Formula	Case	Theory	Remark	Isotropic hyperfine parameter a(⁶⁹Ga) [MHz]	Dipolar hyperfine coupling T(⁶⁹Ga) (A∥ = A_iso + 2T) [MHz]
wurtzite GaN	nearest-neighbor Be_i–Fe_Ga pair, charge +2, spin 5/2, about Cs symmetry, nucleus: Ga with 4 N at 1.93 to 1.95 Å, 3.2 Å from the atom with the most spin	hybrid DFT (HSE06)	the isotropic part lacks core polarization	6.59	1.22